{"compound": "kesterite Ag2ZnSnTe4", "system": "neutral Te vacancy", "method": "HSE06+D3", "change in total cell magnetization due to one vacancy [μB]": 0.00}
{"compound": "Na3VO4", "space_group": "I-42m", "system": "neutral O vacancy", "method": "r²SCAN+U", "change in total cell magnetization due to one vacancy [μB]": 0.00}
{"compound": "Sc3GaO6", "space_group": "R-3, no. 148", "system": "neutral O vacancy", "method": "r²SCAN", "change in total cell magnetization due to one vacancy [μB]": 0.00}
{"compound": "BiSe2", "space_group": "C2/m, no. 12", "system": "neutral Bi vacancy", "method": "r²SCAN+rVV10", "change in total cell magnetization due to one vacancy [μB]": 0.00}
{"compound": "Ag2CdGeSe4", "space_group": "I-4", "system": "neutral Ge vacancy", "method": "r²SCAN+rVV10", "change in total cell magnetization due to one vacancy [μB]": 0.00}
{"compound": "KBaTi4Si8O24", "space_group": "C2/m, no. 12", "system": "neutral O vacancy", "method": "r²SCAN", "change in total cell magnetization due to one vacancy [μB]": -2}
{"compound": "Ti4Ni3Pd9", "space_group": "P6_3/mmc, no. 194", "system": "neutral Ni vacancy", "method": "r²SCAN", "change in total cell magnetization due to one vacancy [μB]": 0.00}
{"compound": "Y5AgZnBi", "space_group": "Fmmm", "system": "neutral Bi vacancy", "method": "r²SCAN", "change in total cell magnetization due to one vacancy [μB]": 0.00}
{"compound": "BiCuO3", "space_group": "R3c", "system": "neutral O vacancy", "method": "r²SCAN", "change in total cell magnetization due to one vacancy [μB]": 0.01}
{"compound": "Mn4VN5", "space_group": "P4/nmm, no. 129", "system": "neutral N vacancy", "method": "r²SCAN", "change in total cell magnetization due to one vacancy [μB]": 0.32}
{"compound": "MgSi2C2", "space_group": "R-3m, no. 166", "system": "neutral Si vacancy", "method": "r²SCAN", "change in total cell magnetization due to one vacancy [μB]": 0.00}
{"compound": "Zr15WO9N16", "space_group": "R3", "system": "neutral N vacancy", "method": "r²SCAN", "change in total cell magnetization due to one vacancy [μB]": 0.00}
{"compound": "Al4Sb3As", "space_group": "P63mc", "system": "neutral Al vacancy", "method": "r²SCAN+rVV10", "change in total cell magnetization due to one vacancy [μB]": 1.22}
{"compound": "Sr2LaAl3Sn2O12", "space_group": "I41/acd", "system": "neutral O vacancy", "method": "r²SCAN+rVV10", "change in total cell magnetization due to one vacancy [μB]": 0.00}
{"compound": "WSi2O6", "space_group": "C2/c, no. 15", "system": "neutral O vacancy", "method": "r²SCAN+U", "change in total cell magnetization due to one vacancy [μB]": 0.00}
{"compound": "Hf3Ni3Sb4", "space_group": "I-43d, no. 220", "system": "neutral Ni vacancy", "method": "r²SCAN", "change in total cell magnetization due to one vacancy [μB]": 0.00}
{"compound": "Al2Cr3O12", "space_group": "Pbcn, no. 60", "system": "neutral O vacancy", "method": "r²SCAN", "change in total cell magnetization due to one vacancy [μB]": 2}
{"compound": "CoSc2O4", "space_group": "Fd-3m, no. 227", "system": "neutral O vacancy", "method": "r²SCAN+U", "change in total cell magnetization due to one vacancy [μB]": 0.00}
{"compound": "Li3MgTaO5", "space_group": "P-1", "system": "neutral Ta vacancy", "method": "r²SCAN", "change in total cell magnetization due to one vacancy [μB]": 1}
{"compound": "NaCaLa4Pt6As6", "space_group": "C2, no. 5", "system": "neutral La vacancy", "method": "r²SCAN", "change in total cell magnetization due to one vacancy [μB]": 0.00}
{"compound": "Th2MoO5", "space_group": "I4/m, no. 87", "system": "neutral O vacancy", "method": "r²SCAN", "change in total cell magnetization due to one vacancy [μB]": 0.00}
{"compound": "BaZrN2", "space_group": "P4/nmm, no. 129", "system": "neutral N vacancy", "method": "PBEsol", "change in total cell magnetization due to one vacancy [μB]": 0.00}
{"compound": "MgSnI4", "space_group": "Imma, no. 74", "system": "neutral Sn vacancy", "method": "r²SCAN", "change in total cell magnetization due to one vacancy [μB]": 0.00}
{"compound": "La8Sc8SbAsSe12S8Br2", "space_group": "P1, no. 1", "system": "neutral Sc vacancy", "method": "r²SCAN", "change in total cell magnetization due to one vacancy [μB]": 1}